compound, space group, system, theory, remark, result, experimental value
CaAuGe, P63/mmc, on the lattice of CaPtGe, r²SCAN, -, mean distance to the nearest neighbour 2.702 Å; mean distance from the Au site to its 3 nearest neighbours 2.458 Å, -
tetragonal LaAg₂Al₂, #139, +2% [110] uniaxial strain, HSE06, -, theoretical band gap 0.00 eV, -
tetragonal TiNbWAl, #99, -, vdW-DF3-opt2, -, volume 16.3 Å³/atom, -
trigonal K₂TiCl₆, #164, -, LDA, -, formation energy -2.05 eV/atom, "K2TiCl6 (Fm-3m): formation enthalpy = -1747 kJ/mol, or -2.012 eV/atom"
Zn4SSe3, P3m1, -, TPSS, -, theoretical band gap 1.54 eV, -
orthorhombic SiHF₃, #36, -, vdW-DF-cx, without LO-TO splitting, highest zone-center phonon 2290 cm-1, -
triclinic CuBiW₂O₈, #1, -, HSE06, -, lowest optical phonon at the zone centre (negative if imaginary) 44.40 cm⁻¹, -
CuAuI2, P-4m2, -, rSCAN, -, energy of mixing from CuI and AuI in the F-43m structure 5.861 meV/atom, -
cubic Sc₃GaO, #221, -, LAK, -, formation energy -1.59 eV/atom, -
tetragonal ordered Hg₀.₅Zn₀.₅Te, #115, -3% (001) biaxial strain, PET-OMat-S (machine-learned potential), -, volume 32.2 Å³/atom, -
orthorhombic SrHg₂Al₂, #69, -, PET-OMAD-S (machine-learned potential), -, highest zone-centre vibration of the computed cell 250.8 cm⁻¹, -
GaAl4P4As, R3m, -, PBEsol+D3(BJ), -, theoretical smallest direct gap 1.758 eV, -